Computed values

Calculations on IrCu (space group P4/nmm) with r²SCAN yield a unit-cell edge length a of 2.717 Å, a c-axis lattice parameter of 7.023 Å, a crystallographic density Dx of 16.38 g/cm^3, an average nearest-neighbor distance ⟨dNN⟩ of 2.566 Å and a shortest interatomic distance of 2.490 Å. With r²SCAN, we obtain for FeB-type ZrGe a unit-cell edge length a of 7.103 Å, a b-axis lattice constant of 3.913 Å, a c-axis lattice parameter of 5.412 Å, a crystallographic density Dx of 7.236 g/cm^3, an average nearest-neighbor distance ⟨dNN⟩ of 2.698 Å and a shortest interatomic distance of 2.649 Å. Calculations on Au at the Nb position (AuNb) in Cr3Si-type Nb3Al (1 in 24) with r²SCAN yield a unit-cell edge length a of 5.178 Å, a mean distance between the dopant and its 14 nearest neighbours of 3.033 Å and a change in cell volume per atom of -0.264 %. Calculations on Zn at the Pd position (ZnPd) (next to 1 In, 6 Pd and 7 Ti) in Ti2Pd3In (space group P-3m1) (1 in 18) with r²SCAN yield a unit-cell edge length a of 4.498 Å, a c-axis lattice parameter of 11.16 Å, a mean distance between the dopant and its 14 nearest neighbours of 2.864 Å and a change in cell volume per atom of -0.026 %. Calculations on CoNiAs (space group Pnma) with r²SCAN yield a unit-cell edge length a of 6.064 Å, a b-axis lattice constant of 3.494 Å, a c-axis lattice parameter of 6.785 Å, a crystallographic density Dx of 8.897 g/cm^3, an average nearest-neighbor distance ⟨dNN⟩ of 2.263 Å and a shortest interatomic distance of 2.211 Å. With r2SCAN+D3(BJ), we obtain for Sb substituting for Ta (13-fold site) in Ta2Se (space group P4/nmm) (6.25% Sb) a unit-cell edge length a of 3.409 Å, a c-axis lattice parameter of 9.900 Å, a mean distance between the dopant and its 13 nearest neighbours of 3.043 Å and a change in cell volume per atom of 2.342 %. With r²SCAN, we obtain for Au at the Pd position (AuPd) (site 1 of 4) in CoPdNi (space group P3m1) (25% Au) a unit-cell edge length a of 2.636 Å, a mean distance between the dopant and its 12 nearest neighbours of 2.705 Å and a change in cell volume per atom of 2.345 %. With PBEsol, we obtain for Ti substituting for Nb (next to 1 As and 5 P) in Nb2AsP (space group Pc) (1 in 16) a unit-cell edge length a of 4.783 Å, a b-axis lattice constant of 9.544 Å, a c-axis lattice parameter of 6.202 Å, a mean distance between the dopant and its 6 nearest neighbours of 2.540 Å and a change in cell volume per atom of -0.166 %. With r²SCAN, we obtain for Hf at the La position (HfLa) (4-fold site) in La3Rh2 (space group R-3) (1 in 18) a unit-cell edge length a of 8.942 Å, a c-axis lattice parameter of 16.95 Å, a mean distance between the dopant and its 4 nearest neighbours of 2.741 Å and a change in cell volume per atom of -1.536 %. Calculations on Co3Ag2 (space group P3m1) with PBEsol yield a unit-cell edge length a of 2.645 Å and a c-axis lattice parameter of 21.54 Å. With r²SCAN, we obtain for Se at the As position (SeAs) in Ba2ZnAsSb (space group P21/m) (25% Se) a unit-cell edge length a of 7.861 Å, a b-axis lattice constant of 4.641 Å, a c-axis lattice parameter of 10.07 Å, a mean dopant–nearest-neighbour distance of 2.447 Å and a change in cell volume per atom of -0.618 %. With r²SCAN, we obtain for HfZr4C2N3 (space group I4mm) a unit-cell edge length a of 3.267 Å and a c-axis lattice parameter of 23.16 Å. Calculations on Ce at the Ta position (CeTa) (3-fold site) in TaN (space group P-62m) (1 in 18) with r²SCAN yield a unit-cell edge length a of 5.235 Å, a c-axis lattice parameter of 2.920 Å, a mean distance between the dopant and its 3 nearest neighbours of 2.206 Å and a change in cell volume per atom of 1.690 %. Calculations on W2Co3Pt4 (space group C2/m) with PBEsol yield a unit-cell edge length a of 8.596 Å, a b-axis lattice constant of 3.771 Å, a c-axis lattice parameter of 7.962 Å, a crystallographic density Dx of 18.10 g/cm^3, an average nearest-neighbor distance ⟨dNN⟩ of 2.568 Å and a β (conventional cell) of 109.6 deg. With HSE06, we obtain for InGa2AlS6 (space group C2/c) a unit-cell edge length a of 11.95 Å, a b-axis lattice constant of 10.95 Å, a c-axis lattice parameter of 6.367 Å, a crystallographic density Dx of 3.860 g/cm^3, an average nearest-neighbor distance ⟨dNN⟩ of 2.318 Å and a β (conventional cell) of 102.1 deg. With HSE06, we obtain for Ge at the Sn position (GeSn) in Sn6SiO8 (space group F-43m) (16.7% Ge) a unit-cell edge length a of 10.30 Å, a mean distance between the dopant and its 2 nearest neighbours of 1.867 Å and a change in cell volume per atom of -2.150 %.